NaS [F-43m, No. 216]
functional: TPSS
remark: doubtful: it includes the strain energy of another functional's geometry
E − E(P-62m): 779.3 meV/atom

TaN [P63/mmc, No. 194]
functional: MACE-MPA-0 (machine-learned potential)
E − E(P-62m): 33.38 meV/atom